Calculated properties

Ca3Y5Se8 (R-3m, no. 166); r2SCAN; real part ε1 of the complex permittivity for 633 nm light -1.4; ε″(633 nm) 1.6
Na2HgPdCl6 (P1, no. 1); r2SCAN+rVV10; occupation n_5d per Hg atom 9.9; barycentre of the filled part of the Hg 5d band referenced to the valence band edge Ev -6.23 eV; occupation n_4d per Pd atom 8.8; barycentre of the filled part of the Pd 4d band referenced to the valence band edge Ev -1.62 eV; occupation n_3p per Cl atom 5.5; barycentre of the filled part of the Cl 3p band referenced to the valence band edge Ev -2.59 eV
Y2RhGa6 (P-3m1, no. 164); r2SCAN; occupation n_4d per Y atom 2.1; band center ε_4d − EF of occupied Y states -2.54 eV; occupation n_4d per Rh atom 8.4; band center ε_4d − EF of occupied Rh states -2.63 eV; occupation n_4s per Ga atom 1.0; band center ε_4s − EF of occupied Ga states -6.58 eV
Cs2BeO2 (C2/m); r2SCAN + spin-orbit coupling; valence-band spin-splitting energy 0.00 meV; spin-splitting coefficient αVB 0.00 eV Å; spin splitting ΔCB 0.00 meV; conduction-band spin-splitting coefficient α 0.00 eV Å
Ag14Mn2Te9 (P-1, no. 2); r2SCAN+rVV10; energy above the hull (EAH) 51 meV per atom; energy of cohesion 3.06 eV/atom; density ρ 7.31 g/cm^3; formation enthalpy with spin-orbit coupling -0.101 eV/atom
CaMgSi (P4/nmm); r2SCAN; Mg–Si nearest-neighbor distance 2.76 Å; Ca–Si nearest-neighbor distance 3.09 Å
C9H9N3O4 (P-1, no. 2); r2SCAN+rVV10; G 6.4 GPa; Young's modulus 17.0 GPa; Poisson ratio 0.32; density ρ 1.56 g/cm^3; bulk modulus (K) 14.4 GPa; universal elastic anisotropy index 9.6
GdRh3 (P63/mmc, no. 194); r2SCAN; G 64.9 GPa; Young's modulus 174 GPa; Poisson ratio 0.34; density ρ 11.2 g/cm^3; bulk modulus (K) 177 GPa; universal elastic anisotropy index 0.22